{"formula": "La₂NiN", "sg": "No. 63", "xc": "r2SCAN", "average interband dielectric loss factor ε″ over the 800–2500 nm band": 21}
{"formula": "Mg₃Ir₂Ga₉", "sg": "No. 71", "xc": "r2SCAN", "average interband dielectric loss factor ε″ over the 800–2500 nm band": 37}
{"formula": "Ba₂Au₅Ga₂", "sg": "No. 123", "xc": "r2SCAN", "average interband dielectric loss factor ε″ over the 800–2500 nm band": 23}
{"formula": "MgPdPt₄", "sg": "No. 11", "xc": "r2SCAN", "average interband dielectric loss factor ε″ over the 800–2500 nm band": 62}
{"formula": "ScIrGe", "sg": "No. 62", "xc": "r2SCAN", "average interband dielectric loss factor ε″ over the 800–2500 nm band": 20}
{"formula": "La₄Ag₃In", "sg": "No. 166", "xc": "r2SCAN", "average interband dielectric loss factor ε″ over the 800–2500 nm band": 33}
{"formula": "ThIrSi₃", "sg": "No. 107", "xc": "r2SCAN", "average interband dielectric loss factor ε″ over the 800–2500 nm band": 24}
{"formula": "Hf₂AuAl₃", "sg": "No. 69", "xc": "r2SCAN", "average interband dielectric loss factor ε″ over the 800–2500 nm band": 38}